Crystal, Method, Remark, Result
reaction Ru(CH3)Cp(CO)2* → Ru(cyclo[CCHCHCHCH])(CH3)(CO)2* + H* on Ru(0001), harmonic transition-state theory on RPBE//rev-vdW-DF2, it probably has a faster way to split, log10 k_fwd (s⁻¹) at 200 °C 10.0; log10 k_fwd (s⁻¹) at 300 °C 10.4; log10 k_fwd (s⁻¹) at 400 °C 10.8; log10 of the backward rate constant in site⁻¹ s⁻¹ at 300 °C and unit coverages -1.2; log10 of the reactive sticking coefficient at 300 °C -5.1
the reaction MoO(OH)I2* → MoOI2* + OH* on Mo(110), harmonic transition-state theory on rev-vdW-DF2, this method missed its lab check on barriers; further bonds break past the saddle, log10 k_fwd (s⁻¹) at 200 °C 8.1; log10 k_fwd (s⁻¹) at 300 °C 8.9; log10 k_fwd (s⁻¹) at 400 °C 9.5; log10 of the backward rate constant in site⁻¹ s⁻¹ at 300 °C and unit coverages 6.9